At the r2SCAN+U level, CsK2NpO4 [C2/m, monoclinic] shows an other spins edge below the valence band top of 1.22 eV and an other spins edge above the conduction band bottom of 0.29 eV. According to r2SCAN+U, Tl4HgPu3O12 [C2/m, monoclinic] has an other spins edge below the valence band top of 0.30 eV and an other spins edge above the conduction band bottom of 0.74 eV. At the r2SCAN+rVV10 level, C14H8ClCuN5O4 [Cc, monoclinic] shows an other spins edge below the valence band top of 0.01 eV and an other spins edge above the conduction band bottom of 1.05 eV. At the r2SCAN+rVV10 level, Cs5Cr2S6 [P1, triclinic] shows an other spins edge below the valence band top of 0.03 eV and an other spins edge above the conduction band bottom of 0.28 eV. At the r²SCAN level, ZnMn3Cr8S16 [R3m, rhombohedral] shows an other spins edge below the valence band top of 0.14 eV and an other spins edge above the conduction band bottom of 0.03 eV. According to r2SCAN+rVV10, K4EuGe2Se6 [C2, monoclinic] has an other spins edge below the valence band top of 2.07 eV and an other spins edge above the conduction band bottom of 0.02 eV. According to r²SCAN, Cu(SO2)2(PF6)2 [Fdd2, orthorhombic] has an other spins edge below the valence band top of 0.53 eV and an other spins edge above the conduction band bottom of 1.45 eV. According to r2SCAN+U, Fe3O2F4 [P1] has an other spins edge below the valence band top of 1.11 eV and an other spins edge above the conduction band bottom of 0.36 eV.